DFT results

| compound | symmetry | system | functional | result | experiment |
|---|---|---|---|---|---|
| Np$_2$Rh$_2$Sn | P4/mbm | +1% [001] uniaxial strain | TASK | total magnetic moment per atom 1.50 μB per atom | - |
| PtS$_2$ | P6$_3$mc | - | rev-vdW-DF2 | calculated VBM–CBM gap 0.71 eV | PtS2 (P-3m1): band gap 0.95 eV |